When 2H-tin(IV) sulfide in P-3m1 (+4.5% shear strain between [11-20] and [1-100]) is calculated with r2SCAN+D3(BJ), the strain energy per atom is 7.281 meV/atom and the shear component of the stress tensor is 2.265 GPa.

When KO3RbSn2 in R-3m (+1% biaxial strain in the (0001) plane) is calculated with SevenNet-0+D3(BJ) (machine-learned potential), the strain energy per atom is 1.259 meV/atom and the average in-plane stress (tensile positive) is 0.900 GPa.